1. Al1 N1, antimony at the nitrogen position (Sb_N), S = 1/2 center, net charge +1, symmetry ~C3v: r2SCAN on HSE06 geometries net spin magnetization summed over all Al sites 0.18 electrons, net spin magnetization summed over all N sites 0.39 electrons, net spin magnetization summed over all Sb sites 0.43 electrons
2. corundum (Al2O3), yttrium–germanium complex (Y_Al–Ge_Al), 0 charge state, S = 1/2, symmetry close to C3: r2SCAN on HSE06 geometries (remark: this charge is never the stable one) net spin magnetization summed over all Al sites 0.02 electrons, net spin magnetization summed over all Ge sites 0.39 electrons, net spin magnetization summed over all O sites 0.59 electrons, net spin magnetization summed over all Y sites 0.00 electrons
3. ordered Hf0.5Zr0.5O2 (No. 7), tungsten–aluminum complex (W_Hf–Al_Hf), polar orthorhombic phase, Hf and Zr on alternating (001) planes, -1 charge state, spin S = 1, ≈C1 symmetry: PBEsol on HSE06 geometries net spin magnetization summed over all Al sites 0.00 electrons, net spin magnetization summed over all Hf sites 0.05 electrons, net spin magnetization summed over all O sites 0.47 electrons, net spin magnetization summed over all W sites 1.37 electrons, net spin magnetization summed over all Zr sites 0.11 electrons
4. α-quartz SiO2 (P3221), Al on Si's site next to Ga on Si's site, charge -1, spin 1/2, about C1 symmetry: r2SCAN on HSE06 geometries net spin magnetization summed over all Al sites -0.01 electrons, net spin magnetization summed over all Ga sites -0.01 electrons, net spin magnetization summed over all O sites 1.01 electrons, net spin magnetization summed over all Si sites 0.00 electrons